Compound & System & Theory & Remark & Result \\
\hline
AlF3* dissociation into AlF2* and F* on Al-terminated Al3Ta(110) with 8.6 preadsorbed C atoms per nm² & slab cell with a surface area of 1.4 nm² & rev-vdW-DF2 & the layer has a lower arrangement that the search missed; the surface itself rearranges; counts from the reactant's rearranged layer; the top may be too high, as its layer is in a higher form than the reactant's; may include a further rebuilding of the surface & r(Al···F) of the scissile bond in the transition structure 2.61 angstrom; imaginary frequency of the transition state (magnitude, rigid slab) 84 cm⁻¹; net atomic Bader charges summed over the adsorbate in the transition state -1.35 e; E_ZPE(TS) − E_ZPE(IS) -0.04 eV \\
loss of F from Al(N(CH3)2)F* forming Al(N(CH3)2)* and F* over NiAl(100) (Al-terminated) & - & rev-vdW-DF2 & - & r(Al···F) of the scissile bond in the transition structure 3.33 angstrom; imaginary frequency of the transition state (magnitude, rigid slab) 95 cm⁻¹; E_ZPE(TS) − E_ZPE(IS) -0.02 eV \\